First-principles data

Q: What does scalar-relativistic r²SCAN give for the isolated neutral Na–Ru diatomic system (lowest-lying state found, unrestricted orbitals) (remark: spin-contaminated, so the true ground state's may differ)?
A: The twice the total spin projection (2S_z) at 0.2 Å is 1, the twice the total spin projection (2S_z) at 0.8 Å is 1 and the twice the total spin projection (2S_z) at 1.6 Å is 1.

Task: estimate the HSE06 ΔSCF on r²SCAN geometries result for In-Ga-O in the amorphous phase (In:Ga at. ratio 1:2) (sample 1, generated by quenching, no defect introduced) (remark: such values missed their lab check; a learned potential made the glass).
Answer: Δ[EB(O 1s) − EB(In 3d)] (mean binding energies, relative to crystalline In₂O₃) 0.11 eV and change in the average O 1s − Ga 2p binding energy difference relative to crystalline β-Ga₂O₃ -0.31 eV

Task: estimate the PBEsol ΔSCF on r²SCAN+rVV10 geometries result for a surface Hf atom (bonded to 6 O, and to C of the adsorbate; 1.6 Å below the adsorbate-free surface's top heavy atom) beside intact adsorbed pyrrole on hydroxylated monoclinic HfO2(-111), with 2.3 terminal OH and 2.3 bridging OH per nm² (coverage 0.76 per nm²) (remark: its lab check passed, but had no case like this; less sure for a transition metal in a compound).
Answer: ΔEB(Hf 4f7/2) relative to the substrate line 0.17 eV

Q: What does r²SCAN-D4//PBE0-D3(BJ) give for the gas-phase reaction Se(NMe2)2 → SeH(NMe2) + MeN=CH2 (remark: not checked against measurements)?
A: The enthalpy of activation at 298 K (one step) is 158.3 kJ mol⁻¹.

Q: What does a collision-limit estimate on CCSD(T)//PBE0-D3(BJ) give for the gas-phase reaction TiF3 → TiF2 + F (remark: not checked against measurements)?
A: The log10 k∞ (s⁻¹), upper bound, 200 °C is -51.7, the log10 k∞ (s⁻¹), upper bound, 300 °C is -39.7 and the log10 k∞ (s⁻¹), upper bound, 400 °C is -31.3.

Task: estimate the LC-ωPBE-D3(BJ)/SMD//B3LYP-D4 with no outer waters and a literature proton hydration energy result for the ligand exchange [SbCl₂(OH)(H₂O)] + Cl⁻ + H⁺ ⇌ [SbCl₃(H₂O)] + H₂O in water (remark: not checked against measurements, and ωB97M-V/SMD's mean absolute error on binding constants is 8.1 log units).
Answer: decadic logarithm of Keq at 25 °C 7.4

Q: What does PBEsol + Boltzmann transport give for CsCl-type RhAl(110) with an ordered adlayer of one O atom per primitive surface cell (single primitive cell in the surface plane, no lateral supercell) (remark: the same calculation in r2SCAN missed its lab check on pure metals; the layer's order was imposed; the layer has no moiré or disorder to scatter from)?
A: The degree of diffuse electron scattering, 1 - p (0 when purely specular) is 0.124, the resistivity size-effect coefficient per surface, Δρ × t, thick-film limit, average over current directions is 3.45 μΩ cm nm, the thickness-normalized surface resistivity contribution, Δρ·t per surface, thick film, [001] current direction is 1.91 μΩ cm nm and the thickness-normalized surface resistivity contribution, Δρ·t per surface, thick film, [1-10] current direction is 4.96 μΩ cm nm.

Task: estimate the ωB97M-V//ωB97X-D3(BJ) result for the gas-phase dissociative ionization e⁻ + PCl2(NHtBu) → PCl(NHtBu) + Cl⁺ + 2 e⁻ (remark: not checked against measurements).
Answer: 0 K thermochemical limit for the reaction 16.53 eV